Simulation summary

r2SCAN with half a core hole gives an O atom (of a hydroxyl; neighbours Zn at 2.06 Å (which has 4 O), In at 2.28 Å (6 O), In at 2.29 Å (6 O); H at 0.972 Å; 0.97 Å from the defect) at interstitial H (charge +1; as a hydroxyl; nearest metals Zn at 2.5 Å, In at 2.6 Å, In at 2.6 Å, Zn at 2.6 Å and Zn at 2.9 Å) in amorphous ternary oxide containing indium and zinc in a mole ratio of 1 to 1 (remark: such values missed their lab check; a learned potential made the glass; includes a lasting rearrangement of the glass) an O K-edge XANES onset shift (same atom, with defect minus without) of 2.11 eV and an E_centroid(with defect) − E_centroid(without defect) for the same atom's O K-edge absorption of 1.18 eV. r2SCAN with half a core hole predicts that an O atom (neighbours Ga at 1.83 Å (which has 4 O), Zn at 1.98 Å (4 O), In at 2.18 Å (3 O); 3.72 Å from the defect) at an O vacancy (charge 0; the missing O was bonded to 3 In; nearest metals In at 1.9 Å, In at 2.0 Å, In at 3.0 Å, Zn at 3.3 Å and In at 3.6 Å) in low-density a-InGaZnO₄ model with ρ = 4.75 g·cm⁻³ (remark: such values missed their lab check; a learned potential made the glass) has an O K-edge XANES onset shift (same atom, with defect minus without) of -0.36 eV and an E_centroid(with defect) − E_centroid(without defect) for the same atom's O K-edge absorption of -0.14 eV. LAK with a full core hole on r2SCAN geometries gives an O atom (of a hydroxyl; neighbours Zn at 1.97 Å (which has 4 O), In at 2.20 Å (6 O); H at 0.988 Å; 0.99 Å from the defect) at interstitial H (charge +1; as a hydroxyl; nearest metals Zn at 2.4 Å, In at 2.6 Å, Ga at 2.7 Å, In at 3.1 Å and In at 3.1 Å) in non-crystalline In–Ga–Zn oxide with [In]:[Ga]:[Zn] = 3:1:1 (remark: such values missed their lab check; a learned potential made the glass) an O K-edge XANES onset shift (same atom, with defect minus without) of 1.02 eV and an E_centroid(with defect) − E_centroid(without defect) for the same atom's O K-edge absorption of 0.83 eV. r2SCAN with half a core hole gives an O atom (neighbours Ga at 1.89 Å (which has 5 O), In at 2.16 Å (5 O), In at 2.22 Å (6 O), In at 2.25 Å (5 O); 3.89 Å from the defect) at an O vacancy (charge +2; the missing O was bonded to 1 In and 2 Ga; nearest metals Ga at 2.1 Å, In at 2.3 Å, Ga at 2.8 Å, In at 3.4 Å and Ga at 3.4 Å) in amorphous In-Ga oxide (In:Ga = 3:1) (remark: such values missed their lab check; a learned potential made the glass; includes a lasting rearrangement of the glass) an O K-edge XANES onset shift (same atom, with defect minus without) of -0.17 eV and an E_centroid(with defect) − E_centroid(without defect) for the same atom's O K-edge absorption of -0.32 eV. r2SCAN with half a core hole predicts that an O atom (neighbours Ga at 1.92 Å (which has 4 O), Zn at 1.99 Å (4 O), Zn at 2.01 Å (4 O), Zn at 2.07 Å (4 O); 2.55 Å from the defect) at an O vacancy (charge +2; the missing O was bonded to 4 Zn; nearest metals Zn at 2.2 Å, Zn at 2.3 Å, Zn at 2.5 Å, Zn at 2.6 Å and Zn at 2.7 Å) in amorphous In-Ga-Zn oxide (In:Ga:Zn = 1:3:6) (remark: such values missed their lab check; a learned potential made the glass) has an O K-edge XANES onset shift (same atom, with defect minus without) of -0.59 eV and an E_centroid(with defect) − E_centroid(without defect) for the same atom's O K-edge absorption of 0.03 eV. LAK with a full core hole on r2SCAN geometries gives an O atom (neighbours Ga at 1.90 Å (which has 4 O), Ga at 1.91 Å (4 O), Ga at 1.96 Å (5 O); 2.48 Å from the defect) at an O vacancy (charge +2; the missing O was bonded to 3 Ga; nearest metals Ga at 2.3 Å, Ga at 2.4 Å, Ga at 2.7 Å, Ga at 3.0 Å and Ga at 3.3 Å) in Ga₂O₃ in the amorphous phase (remark: such values missed their lab check; a learned potential made the glass) an O K-edge XANES onset shift (same atom, with defect minus without) of -0.17 eV and an E_centroid(with defect) − E_centroid(without defect) for the same atom's O K-edge absorption of -0.24 eV. r2SCAN with half a core hole gives an O atom (neighbours Ga at 1.83 Å (which has 4 O), Zn at 1.98 Å (4 O), In at 2.16 Å (5 O), In at 2.57 Å (5 O); 3.87 Å from the defect) at an O vacancy (charge +2; the missing O was bonded to 3 In and 1 Zn; nearest metals Zn at 1.9 Å, In at 2.3 Å, In at 2.4 Å, In at 2.6 Å and In at 3.4 Å) in non-crystalline In–Ga–Zn oxide with [In]:[Ga]:[Zn] = 3:1:2 (remark: such values missed their lab check; a learned potential made the glass; includes a lasting rearrangement of the glass) an O K-edge XANES onset shift (same atom, with defect minus without) of -0.39 eV and an E_centroid(with defect) − E_centroid(without defect) for the same atom's O K-edge absorption of -0.01 eV. r2SCAN with a full core hole gives an O atom (neighbours Ga at 1.92 Å (which has 4 O), In at 2.12 Å (5 O), In at 2.15 Å (5 O); 2.53 Å from the defect) at an O vacancy (charge 0; the missing O was bonded to 3 Ga; nearest metals Ga at 1.5 Å, Ga at 1.7 Å, Ga at 2.5 Å, In at 3.0 Å and Ga at 3.3 Å) in amorphous In-Ga oxide (In:Ga = 1:1) (remark: such values missed their lab check; a learned potential made the glass) an O K-edge XANES onset shift (same atom, with defect minus without) of 0.06 eV and an E_centroid(with defect) − E_centroid(without defect) for the same atom's O K-edge absorption of -0.03 eV. r2SCAN with half a core hole gives an O atom (neighbours In at 2.13 Å (which has 5 O), In at 2.16 Å (5 O), Ga at 2.20 Å (5 O), In at 2.33 Å (5 O); 2.44 Å from the defect) at an O vacancy (charge +2; the missing O was bonded to 4 In; nearest metals In at 2.1 Å, In at 2.5 Å, In at 2.6 Å, In at 2.7 Å and Zn at 3.6 Å) in non-crystalline In–Ga–Zn oxide with [In]:[Ga]:[Zn] = 2:1:1 (remark: such values missed their lab check; a learned potential made the glass) an O K-edge XANES onset shift (same atom, with defect minus without) of -0.38 eV and an E_centroid(with defect) − E_centroid(without defect) for the same atom's O K-edge absorption of -0.40 eV. LAK with a full core hole on r2SCAN geometries gives an O atom (neighbours Ga at 1.85 Å (which has 4 O), Ga at 1.99 Å (4 O), Zn at 1.99 Å (4 O), In at 2.37 Å (5 O); 2.45 Å from the defect) at an O vacancy (charge 0; the missing O was bonded to 2 In and 1 Ga; nearest metals In at 1.6 Å, Ga at 1.9 Å, In at 2.0 Å, Ga at 3.2 Å and Ga at 3.2 Å) in non-crystalline In–Ga–Zn oxide with [In]:[Ga]:[Zn] = 1:3:2 (remark: such values missed their lab check; a learned potential made the glass) an O K-edge XANES onset shift (same atom, with defect minus without) of -0.74 eV and an E_centroid(with defect) − E_centroid(without defect) for the same atom's O K-edge absorption of -0.04 eV. r2SCAN with a full core hole gives an O atom (neighbours Zn at 1.94 Å (which has 4 O), In at 2.13 Å (5 O), In at 2.27 Å (4 O), In at 2.38 Å (5 O); 3.78 Å from the defect) at an O vacancy (charge 0; the missing O was bonded to 2 In and 1 Ga; nearest metals In at 2.0 Å, In at 2.4 Å, Ga at 2.6 Å, Zn at 3.1 Å and In at 3.8 Å) in non-crystalline In–Ga–Zn oxide with [In]:[Ga]:[Zn] = 1:1:2 (remark: such values missed their lab check; a learned potential made the glass) an O K-edge XANES onset shift (same atom, with defect minus without) of 0.04 eV and an E_centroid(with defect) − E_centroid(without defect) for the same atom's O K-edge absorption of -0.01 eV. LAK with a full core hole on r2SCAN geometries gives an O atom (of a hydroxyl; neighbours Zn at 2.12 Å (which has 4 O), Zn at 2.18 Å (4 O), In at 2.22 Å (5 O); H at 0.972 Å; 0.97 Å from the defect) at interstitial H (charge +1; as a hydroxyl; nearest metals Zn at 2.5 Å, Zn at 2.6 Å, In at 2.7 Å, In at 3.0 Å and Zn at 3.3 Å) in amorphous In-Ga-Zn oxide (In:Ga:Zn = 5:1:6) (remark: such values missed their lab check; a learned potential made the glass) an O K-edge XANES onset shift (same atom, with defect minus without) of 1.77 eV and an E_centroid(with defect) − E_centroid(without defect) for the same atom's O K-edge absorption of 0.62 eV. r2SCAN with a full core hole predicts that an O atom (neighbours Ga at 1.85 Å (which has 4 O), In at 2.16 Å (6 O), In at 2.16 Å (5 O); 2.09 Å from the defect) at an O vacancy (charge +2; the missing O was bonded to 2 In and 1 Ga; nearest metals In at 2.1 Å, In at 2.2 Å, Ga at 2.2 Å, In at 3.2 Å and In at 3.9 Å) in amorphous In-Ga-Zn oxide (In:Ga:Zn = 4:1:1) (remark: such values missed their lab check; a learned potential made the glass) has an O K-edge XANES onset shift (same atom, with defect minus without) of -0.20 eV and an E_centroid(with defect) − E_centroid(without defect) for the same atom's O K-edge absorption of -0.14 eV. r2SCAN with a full core hole gives an O atom (neighbours Zn at 1.94 Å (which has 4 O), Zn at 1.95 Å (4 O), Zn at 2.01 Å (4 O), Zn at 2.02 Å (3 O); 2.6 Å from the defect) at an O vacancy (charge 0; the missing O was bonded to 1 In and 3 Zn; nearest metals Zn at 1.5 Å, Zn at 1.7 Å, In at 1.9 Å, Zn at 2.5 Å and Zn at 3.6 Å) in amorphous In-Ga-Zn oxide (In:Ga:Zn = 1:1:4) (remark: such values missed their lab check; a learned potential made the glass) an O K-edge XANES onset shift (same atom, with defect minus without) of -0.06 eV and an E_centroid(with defect) − E_centroid(without defect) for the same atom's O K-edge absorption of -0.22 eV. LAK with a full core hole on r2SCAN geometries gives an O atom (of a hydroxyl; neighbours In at 2.23 Å (which has 6 O), In at 2.28 Å (6 O), In at 2.29 Å (6 O); H at 0.986 Å; 0.99 Å from the defect) at interstitial H (charge +1; as a hydroxyl; nearest metals In at 2.9 Å, In at 2.9 Å, In at 2.9 Å, In at 3.1 Å and In at 3.1 Å) in In₂O₃ in the amorphous phase (remark: such values missed their lab check; a learned potential made the glass) an O K-edge XANES onset shift (same atom, with defect minus without) of 2.40 eV and an E_centroid(with defect) − E_centroid(without defect) for the same atom's O K-edge absorption of 1.25 eV. r2SCAN with a full core hole gives an O atom (of a hydroxyl; neighbours In at 2.21 Å (which has 6 O), In at 2.32 Å (6 O), In at 2.34 Å (5 O); H at 0.993 Å; 0.99 Å from the defect) at interstitial H (charge +1; as a hydroxyl; nearest metals In at 2.5 Å, Ga at 2.7 Å, In at 2.7 Å, In at 2.9 Å and Ga at 2.9 Å) in amorphous In-Ga-Zn oxide (In:Ga:Zn = 2:1:2) (remark: such values missed their lab check; a learned potential made the glass) an O K-edge XANES onset shift (same atom, with defect minus without) of 1.54 eV and an E_centroid(with defect) − E_centroid(without defect) for the same atom's O K-edge absorption of 1.06 eV.